Computed values

r2SCAN+rVV10 gives gaseous InF(OCH3)2 a dimerization energy per dimer, negative if bound of -2.43 eV. RPBE//r2SCAN+rVV10 gives gaseous AlH2F (remark: only r2SCAN+rVV10 has a lab check's verdict) a dimerization energy per dimer, negative if bound of -1.50 eV. r2SCAN+rVV10 gives gaseous GaF2(C2H5) a dimerization energy per dimer, negative if bound of -1.93 eV.